Simulation summary

Formula	Symmetry	Functional	Remark	Result
In2Sb4S8ClF	Cm	rev-vdW-DF2	-	direction-averaged hole mass mh (harmonic mean) 0.739 mₑ; ΔH_mix relative to InSb2S4F (C2/m) and InSb2S4Cl (C2/m) 3.618 meV atom⁻¹
LaSeO	Cmce, #64	vdW-DF2	doubtful	direction-averaged hole mass mh (harmonic mean) 0.508 mₑ